Simulation summary

cubic Sr$_3$Sb$_4$O$_{12}$ (space group Im$\bar{3}$m); r2SCAN meta-GGA; crystallographic density D$_x$ 5.85 g cm⁻³; energy relative to competing phases 151 meV per atom; E$_{coh}$ per atom 4.68 eV atom⁻¹; total density of states (TDOS) at E$_F$ 0.07 per eV per atom
orthorhombic La$_3$BiO$_7$ (space group Cmcm); evGW0 from r2SCAN; evGW0 direct band gap 3.62 eV
tetragonal CdBeS$_2$ (space group I$\bar{4}$2d); HSE06 hybrid DFT; calculated E$_{gap}$ 3.53 eV
tetragonal MgNi$_4$Al$_8$ (310) surface (space group I4/mmm), spin-restricted; r2SCAN meta-GGA; specific surface energy 1.66 J m⁻²
trigonal LaAgZnAs$_2$ (space group P3m1); r2SCAN+rVV10; ΔH$_f$ -0.81 eV atom⁻¹
orthorhombic Sc$_2$GaAs (space group Cmcm); r2SCAN meta-GGA; G 53 GPa; modulus of elasticity 132 GPa
cubic PtGaGe (space group F$\bar{4}$3m); r2SCAN, for the best-conducting or the mean polarisation (remark: above a zero of ε1 at 4.95 eV that is too damped to count); lowest plasmon excitation energy (polarization-averaged or polarized along the best-conducting direction) 15.60 eV
Na2VO3 (space group Pnma); r2SCAN meta-GGA (remark: the magnetic order is undecided); maximum atomic magnetic moment μ$_{max}$ 0.72 Bohr magnetons; volume magnetization μ$_{0M}$ 0.16 T; energy by which FM order is favored over the best competing order 0.0 meV per magnetic atom